First-principles data

HSE06@PBE run on ordered Si0.5Ge0.5(100) surface [Imm2], film thickness: 5.9 Å, termination: H finished: calculated band gap = 2.19 eV [lab value: Si0.5Ge0.5 (alloy, amorphous): optical gap 1.45 eV (film, hydrogenated a-Si,Ge:H, about 50 at.% Ge, glow discharge, Tauc plot)]
PBEsol run on ordered Si0.5Sn0.125Ge0.375 [Pm-3m] finished: bulk modulus = 86 GPa
HSE06@PBE run on ordered In0.25Al0.75As(010) surface [Cm], film 10.2 angstroms in thickness finished: electron affinity = 4.17 eV
PBEsol run on SnGeSe3S, freestanding sheet (remark: doubtful: the gap is so narrow that the bands may be inverted) finished: hole mass (harmonic mean over directions) = 0.319 m_e
PBE run on Hf2TaC3 [I4/mmm] finished: density of states within about 0.4 eV of the Fermi level = 0.217 states/eV per atom
PBE run on B20 NiSi [P213], neutral Ni vacancy, 32-atom cell finished: density of states within about 0.4 eV of the Fermi level = 0.395 states/eV per atom
LDA run on Ba2TaSnO6 [P4/mmm], In on the Sn site, substituted fraction x = 1/4 finished: density of states within about 0.4 eV of the Fermi level = 0.053 states/eV per atom
PBEsol run on InAl2P3 [P3m1], (11-20) surface, 4.0 Å film finished: electron affinity = 3.80 eV
PBEsol run on AuSbTe2(11-20) surface [R3m], film 6.2 angstroms in thickness finished: density of states within about 0.2 eV of the Fermi level = 0.470 states/eV per atom
HSE06 run on YScN2(110) surface [P4/mmm], film 14.2 angstroms in thickness finished: calculated smallest direct gap = 1.056 eV
PBE run on MoWSeTe3 [Pmm2] (remark: doubtful: it includes the strain energy of another functional's geometry) finished: energy of formation = -0.19 eV per atom
r²SCAN run on Sn2GeSiO8 [P2], neutral Sn vacancy (site 1 of 2), 48-atom cell finished: mean outward shift of the defect site's first shell of neighbours = 0.030 Å, largest shift of a host atom = 0.149 Å